Computed values

Q: What does r2SCAN+rVV10 give for a free-standing (110) film of 6 cation layers cut from tetragonal (P42/nmc) ZrO2 (indexed on a 3.6 × 3.6 × 5.2 Å cell, with 1 × (O replaced by 2 Cl) on each face per 26 Å² cell) (remark: not checked against measurements; it may have no barrier to the lower form; only metastable)?
A: The surface stress component parallel to the 5.08 Å lattice vector (positive = tensile) is -5.17 N/m, the tension-positive surface stress at right angles to the cell's 5.08 Å side is -3.53 N/m and the absolute value of the shear surface stress τxy with x parallel to the 5.08 Å lattice vector is 0.71 N/m.